Simulation summary

EtSH adsorbed on θ-TaN(0001), with a full layer of NH in the places of the next N, non-dissociative adsorption, θ = 1.12 nm⁻² / r²SCAN+rVV10 (remark: an idealized termination) / min. nonbonded d(H···Ta), H in adsorbate, Ta in surface 3.21 Å